First-principles data

Compound	Case	Theory	Remark	Stable charge state q for EF anywhere in the In0.5Ga0.5As band gap [e]
As dangling bond, backed by one As, one Ga and one In, where Se replaces the As, near the interface of Al2O3 on In0.5Ga0.5As(001) with As termination	depth 1.3 Å in In0.5Ga0.5As from interface 2, between its lower As-terminated (001) face and Al2O3	HISS	one site in one model; shallow levels aren't counted	0.00